At the r2SCAN-D4/SMD//B3LYP-D4 level, the aqueous cleavage of the Ge-O bond of Ge(OH)2F-OSiH3 (a cluster model of SiGe's oxide) by OH⁻ (3 further explicit waters, etchant at 1 mol/L, associative path) (remark: this method missed its lab check; the change with temperature is unreliable) shows a log10 of the per-bond transition state theory rate in s⁻¹ at 80 °C in 1 M etchant of 6.1.

At the DFT (PBEsol) level, S in place of an interfacial Ru atom in the RuAl(110)/Ti(0001) coincidence cell (one impurity atom per 1.26 nm², near-coincidence match of 10:18 surface cells, in-plane rotation 5.3°, misfit accommodated by straining the titanium -2.2% and -4.2%) (remark: not checked against measurements; an idealized interface, with no sites tried inside the Ti; the solute relaxes over 1 Å off that site) shows an energy change on moving the solute from a substitutional site in bulk RuAl to the most stable segregation site of -1.27 eV.